{"formula": "AgZnInSe₃ (010)", "sg": "No. 8", "xc": "r²SCAN+rVV10", "γ_surf [J m⁻²]": 0.46}